DFT results

Within r²SCAN, a (10-10) slab of hexagonal Sc6ZnBi2 (#189) (13.5 Å slab) is found to have a vacuum work function of 3.40 eV.
Within optB88-vdW, a (110) slab of tetragonal MgHfNi2Bi2 (#122) (8.7 Å slab) is found to have a vacuum work function of 3.84 eV.
Within r2SCAN+rVV10, a (010) slab of monoclinic Ni3AgSn3 (#8) (10.2 Å slab) is found to have a vacuum work function of 4.58 eV.
Within SG4, a (11-20) slab of trigonal Y2RhZn6 (#164) (11.1 Å slab) is found to have a vacuum work function of 3.94 eV.